{"compound": "Sb2Te3", "space_group": "P-3m1, no. 164", "method": "G0W0@HSE06 with spin-orbit coupling", "E_inv (G0W0, negative for inverted bands) [eV]": 0.10, "classification margin from one-shot GW [eV]": 0.10}